Calculated properties

Ga2O3 in the amorphous state, O atom (bonded to 4 Ga; 2.96 Å from the defect) at an O vacancy holding one H (charge +1; as H on metal; the missing O was bonded to 3 Ga; nearest metals Ga at 1.9 Å, Ga at 2.2 Å, Ga at 2.3 Å, Ga at 3.3 Å and Ga at 3.7 Å) by DFT-r2SCAN (remark: not checked against measurements; a learned potential made the glass; without the cell's charged background, about 0.2 eV higher per unit of positive charge; with the core hole its sign may differ) -> initial-state O 1s binding-energy shift (relative to its element's mean in the defect-free film) 0.36 eV, initial-state O 1s binding-energy shift (relative to the same atom without the defect) 0.06 eV
an N dangling bond (backed by three Ga) near the interface of Al2SiO5 on GaN(0001), 1.0 Å into the GaN from interface 2, the N face, (000-1), of GaN against Al2SiO5, total charge 0, reaction: N• + H2 → N-H + H by DFT-HSE06 (remark: one path at one site in one model; not checked against measurements) -> energy of the initial state relative to the neutral dangling bond alone and H2 in the gas 0.19 eV, energy of the transition state relative to the neutral dangling bond alone and H2 in the gas 0.43 eV, energy of the final state relative to the neutral dangling bond alone and H2 in the gas -0.24 eV, reaction energy from separated reactants to separated products -0.33 eV
diamond (C), germanium substitutional (GeC), uncharged by r²SCAN + T-matrix and Boltzmann transport (remark: this method missed its lab check) -> lattice thermal conductivity at 300 K (1e17 defects/cm³) 2320 W/(m K), lattice thermal conductivity at 300 K (1e18 defects/cm³) 2160 W/(m K), lattice thermal conductivity at 300 K (1e19 defects/cm³) 1510 W/(m K), lattice thermal conductivity at 300 K (1e20 defects/cm³) 577 W/(m K)
bare Co(0001), Si atom (in Cl2Si; bonded to 2 Cl, and to 2 Co of the surface) of reacted SiH2Cl2 (split into Cl2Si (on Co) and 2 × H (on Co)), coverage 1.19 per nm² by RPBE ΔSCF on r²SCAN+rVV10 geometries (remark: its lab check passed, but had no case like this; other products may be lower) -> core-level Si 2p3/2 binding energy (from the Fermi level, calibrated to one measured line) 100.40 eV
Si in Fd-3m, No. 227, brittle cleavage on a (111) plane containing an interstitial hydrogen layer, H coverage of the plane 7.8 atoms nm⁻² or 1 per primitive 1×1 cell, no net cell charge, cleavage through a 2.36 Å interlayer gap by DFT-r2SCAN (remark: the guests' form in the crystal is probably only metastable) -> rigid separation energy (at a rigid opening of 0.25 Å) 0.108 J/m², rigid separation energy (at a rigid opening of 0.36 Å) 0.185 J/m², rigid separation energy (at a rigid opening of 0.45 Å) 0.249 J/m², rigid separation energy (at a rigid opening of 0.65 Å) 0.329 J/m², rigid separation energy (at a rigid opening of 0.9 Å) 0.401 J/m², rigid separation energy (at a rigid opening of 1.4 Å) 0.466 J/m²
aqueous [Ga(C5H7O2)(H2O)4]²⁺, octahedral, singlet, ligand bound by 2 carbonyl O; ligand, in any protonation state: acetylacetonate by B3LYP-D4/C-PCM with no outer waters -> bond length from Ga to the ligand's carbonyl O 1.924 Å, shortest bond length from Ga to water 2.014 Å, longest bond length from Ga to water 2.042 Å
reaction Ru(OH)* + H* → Ru* + H2O* on Ru/Si-terminated CsCl-type RuSi(110) by r²SCAN+rVV10//rev-vdW-DF2 (remark: the same calculation in rev-vdW-DF2 missed its lab check; the saddle is only one stage's, and another may be higher; DFT didn't follow the whole path) -> activation barrier from the separately adsorbed reactants 1.11 eV
one CH4 molecule on free-standing monolayer h-BN with a six-atom hole (one ring) whose 6 rim atoms each carry one H by rev-vdW-DF2 on r²SCAN+rVV10 geometries (remark: r2SCAN+rVV10 missed its lab check on the few such cases measured; partly strain, at r2SCAN+rVV10's lattice constant) -> energy relative to the free gas (at the transition state for passing through) 1.86 eV, barrier to pass through the sheet from its deepest physisorption well 1.98 eV
free-standing (-101) slab of monoclinic (P21/c) ZrO2 with 8 cation layers, each surface carrying 3 added HCl per 35 Å² by one-shot HSE06 on r²SCAN+rVV10 orbitals and geometries (remark: not checked against measurements; sensitive to the arrangement of H; the k-mesh can miss a band edge) -> ionisation energy (mean of both faces) 8.59 eV, electron affinity (mean of both faces) 3.85 eV, theoretical band gap (counting any surface states) 4.74 eV
second transition state in the aqueous cleavage of the Si-Si bond of Si(OH)3-SiH2OH (a cluster model of silicon) by HF2⁻, 3 further explicit waters, etchant at 1 mol/L, associative path; at this point: Si-Si breaks by ωB97M-V/SMD//B3LYP-D4 -> Si-Si Wiberg bond order (bond to the leaving group) 0.27, intrinsic atomic orbital charge on the central Si 1.88 e, intrinsic atomic orbital charge on the leaving Si 0.22 e
Ir(111) slab with a p(2×2) array of O adatoms in threefold fcc positions (¼ monolayer), C atom (in C4F5; bonded to F and C, and to O of the surface) of reacted hexafluorobutadiene (split into F (on Ir) and C4F5 (on Ir and O)), areal coverage of 0.98 per square nanometer by RPBE ΔSCF on r²SCAN+rVV10 geometries (remark: its lab check passed, but had no case like this; other products may be lower) -> core-level C 1s binding energy (from the Fermi level, calibrated to one measured line) 287.60 eV
loss of H⁻ from gaseous TaH⁻ leaving a neutral Ta atom by ωB97M-V//ωB97X-D3(BJ) (remark: not checked against measurements; an atom's spin-orbit lowering may be too small) -> dissociation energy at 0 K 2.27 eV